Computed values

We ran MACE-MPA-0+D3(BJ) (machine-learned potential) on the (010) surface of Ba2HgO2Br2 (C2/m) (10.6 Å film) and found that its surface energy is 0.60 J/m².